SiO₂(101) surface in the α-cristobalite phase with a silanol number of 4.9 OH/nm² (single silanols), etch step (*O)3Si(OCH3) + HF(g) → (*O)3SiF + CH3OH(g) (HF replacing OCH3), 1.63 nm² surface cell; HSE06-D3(BJ)//r2SCAN+rVV10 with a CCSD(T) cluster correction (remark: not checked against measurements); E_ads = E(surface + reactant) − E(surface) − E(reactant) -0.66 eV; ΣE(isolated products) − ΣE(isolated reactants) -0.25 eV; reaction energy before product desorption (relative to isolated reactants) -0.86 eV; energy required to desorb the volatile reaction product 0.61 eV
(100) silicon with a 2×1 dimer reconstruction and every dimer atom singly Cl-terminated, etch step (*Si)2(*SiCl)Si• + CHF3(g) → (*Si)2(*SiCl)SiF + CHF2(g) (the dangling bond taking F from CHF3), 1.18 nm² surface cell; RPBE//r2SCAN+rVV10 (remark: not checked against measurements); E_ads = E(surface + reactant) − E(surface) − E(reactant) 0.10 eV; ΣE(isolated products) − ΣE(isolated reactants) -0.24 eV; reaction energy before product desorption (relative to isolated reactants) -0.13 eV; energy required to desorb the volatile reaction product -0.10 eV